Crystal	Case	Functional	Remark	ΔE vs the average O site for the +1 charge state [eV]
hydrogen interstitial in low-density a-InGaZnO4 with a density of 5.53 g cm⁻³	mean over O sites bonded to 1 In + 2 Ga + 1 Zn	DFT-r2SCAN	a learned potential made the glass; not checked against measurements	0.22